First-principles data

We ran r2SCAN on LaBi (P4/mmm) (at 6 GPa) and found that its density of electronic states g(E) within roughly 0.2 eV on either side of the Fermi level is 0.375 states/eV per atom.
We ran BLYP+SOC on Ta2WFe (P4/mmm) (spins alternating (001) planes) and found that its magnetization M is 0.0 μB per atom.
When Ag2TeBr6 (R-3) (67% unlike-species pairs, R-3 ordering) is calculated with HSE06+D3(BJ), the computed band-gap energy is 2.9 eV.
When HfSi6C7 (Imm2) is calculated with r2SCAN, the harmonic mean of the directional hole effective masses is 0.674 m₀.